Within r2SCAN meta-GGA, tin incorporated on the hafnium sublattice adjacent to a native oxygen interstitial in monoclinic hafnium(IV) oxide [P2_1/c] (in the q = -2 charge state) is found to have a Bader effective charge of an individual Hf atom at a distance of 3.7 Å from the defect center of 2.65 e, a partial charge q from Bader analysis of one O atom 3.7 Å away from the defect center, the lower in signed value of 2 types there of -1.35 e, a net Bader charge of one oxygen atom located 3.7 Å from the center of the defect, for the higher-valued of 2 kinds of site there of -1.28 e and a Bader effective charge of an individual O atom at a distance of 4.2 Å from the defect center of -1.35 e.